First-principles data

1. ZnCaLi4 (Cmmm): DFT (r2SCAN) density 1.69 g/cm³, energy above competing phases 42 meV/atom, cohesive energy 1.69 eV/atom, states at Fermi level 0.54 per eV per atom
2. GaHgCa2 (Fm-3m): DFT (r2SCAN) density 5.71 g/cm³, energy above competing phases 26 meV/atom, cohesive energy 2.41 eV/atom, states at Fermi level 0.54 per eV per atom
3. Ga2Ac (P6/mmm): r2SCAN+rVV10 density 7.89 g/cm³, cohesive energy 4.07 eV/atom, states at Fermi level 0.447 per eV per atom
4. Ti2CaO5 (Cmcm): DFT (r2SCAN) density 3.56 g/cm³, energy above competing phases 74 meV/atom, cohesive energy 6.54 eV/atom
5. HgMg2Te3 (Cc): r2SCAN+rVV10 density 5.17 g/cm³, energy above competing phases 12 meV/atom, cohesive energy 2.69 eV/atom
6. SnSiO4 (Cmcm): DFT (PBEsol) density 4.94 g/cm³, energy above competing phases 114 meV/atom
7. Al17HfCa48 (P-1): DFT (r2SCAN) density 1.99 g/cm³, energy above competing phases 42 meV/atom, cohesive energy 2.67 eV/atom, states at Fermi level 0.26 per eV per atom
8. Al2InBeAsSe4 (P1): DFT (r2SCAN) density 4.37 g/cm³, energy above competing phases 32 meV/atom, cohesive energy 3.76 eV/atom
9. Ba6Ti4O13(O2) (P4/nmm): r2SCAN+rVV10 density 5.91 g/cm³, energy above competing phases 19 meV/atom, cohesive energy 6.30 eV/atom
10. Hf2TeS3 (C2/m): r2SCAN+rVV10 density 6.38 g/cm³, energy above competing phases 15 meV/atom, cohesive energy 5.77 eV/atom
11. RbAlSi (Pnma), no spin: r2SCAN+rVV10 density 2.51 g/cm³, cohesive energy 3.12 eV/atom
12. NaTa9Bi2 (P4/mmm): DFT (r2SCAN) density 14.12 g/cm³, cohesive energy 6.47 eV/atom, states at Fermi level 0.73 per eV per atom
13. Al2Cu2TeS3 (C2): DFT (r2SCAN) density 4.14 g/cm³, energy above competing phases 46 meV/atom, cohesive energy 4.05 eV/atom
14. Sc2Ge2O7 (I-42d): DFT (r2SCAN) density 5.18 g/cm³, cohesive energy 5.99 eV/atom
15. VSi2 (I4/mmm): DFT (r2SCAN) density 4.72 g/cm³, cohesive energy 5.06 eV/atom, states at Fermi level 0.378 per eV per atom [experiment: VSi2 (hexagonal, P6222): density 4.5 g/cm³]
16. Al2MoTiSi2 (C2): DFT (r2SCAN) density 4.83 g/cm³, cohesive energy 4.89 eV/atom, states at Fermi level 0.397 per eV per atom
17. Zr4KN5 (R-3m): DFT (PBEsol) density 6.03 g/cm³, energy above competing phases -8 meV/atom, states at Fermi level 0.17 per eV per atom
18. Hf2Ru5Ga2 (P3m1): DFT (r2SCAN) density 12.31 g/cm³, energy above competing phases 99 meV/atom, cohesive energy 6.03 eV/atom, states at Fermi level 0.42 per eV per atom
19. Sn(OH)F (P212121): r2SCAN+rVV10 density 4.64 g/cm³, energy above competing phases 26 meV/atom, cohesive energy 4.04 eV/atom
20. NdCu3Ru4O12 (Im-3): DFT (r2SCAN) density 7.46 g/cm³, energy above competing phases 14 meV/atom, states at Fermi level 0.37 per eV per atom
21. W4Nb4Ta14CsAs4 (P4/mmm): DFT (r2SCAN) density 12.57 g/cm³, energy above competing phases 32 meV/atom, cohesive energy 6.98 eV/atom, states at Fermi level 0.69 per eV per atom
22. Mg47Zn6SnN36 (Cm): DFT (r2SCAN) density 3.18 g/cm³, energy above competing phases 82 meV/atom, cohesive energy 3.69 eV/atom
23. Co2MoTiSi2 (Pmn21): DFT (r2SCAN) density 7.04 g/cm³, energy above competing phases -21 meV/atom, cohesive energy 5.47 eV/atom, states at Fermi level 0.38 per eV per atom
24. ZrSb2 (zirconium diantimonide) (I4/mcm): DFT (r2SCAN) density 7.57 g/cm³, energy above competing phases 32 meV/atom, cohesive energy 4.18 eV/atom, states at Fermi level 0.13 per eV per atom